| formula | space group | functional | enthalpy of formation [eV atom⁻¹] |
|---|---|---|---|
| V2P2O7 | C2/m, #12 | r2SCAN+U | -2.46 |
| PbTi2SnW2O12 | C2, #5 | r2SCAN | -2.45 |
| HfTi4N5 | I4/m | r2SCAN | -1.93 |
| Sm2Hf2O7 | Fd-3m | r2SCAN | -3.83 |